Calculated properties

| Compound | Space group | Case | Functional | Calculated E_gap [eV] | lab value |
|---|---|---|---|---|---|
| CNb2Sb MAX phase | - | - | HISS | 0.0 | - |
| Sc2Se3 (scandium(III) selenide) | Pnma | (001)-plane biaxial strain: +3% | HSE06 | 1.0 | unstrained Sc2Se3 (Fddd): band gap = 2.13 eV |
| As2AuIn3Te2 | P-4m2 | under 8 GPa pressure | r2SCAN | 0.0 | - |
| BiIn2S2Sb | Cm | -2% strain applied along the [010] axis | DD-r²SCANH | 1.7 | - |
| Hf2NSc | Cmmm | - | HSE06 | 0.0 | - |
| Sr4Zr3PbO12 | Im-3m | - | GW (G0W0 from HSE06) | 4.7 | - |
| AuKMgSe2 | P2/c | - | GW (G0W0 from r²SCAN) | 3.6 | - |
| AlMnOs | P4/nmm | +2% strain applied along the [100] axis | LDA (VWN) | 0.0 | - |